| Compound | Space group | Functional | Distance to the next valence band [eV] |
|---|---|---|---|
| Bi2OS2 | Cmc21 | r2SCAN | 0.32 |
| Tl2RbClF2 | P21/m, no. 11 | r²SCAN+rVV10 | 0.40 |